DFT results

## Ru substituting for Ni at the Σ5 (310)[001] symmetric tilt grain boundary in fluorite NiSi2, one solute atom per 0.92 nm²
PBEsol results
remark: not checked against measurements; the fracture surfaces are metastable; the cut leaves faces that lie above the crystal's plain ones
ΔW_sep per solute atom (Rice-Wang), solute at the most stable site of either fracture surface, negative for embrittlement: 0.23 eV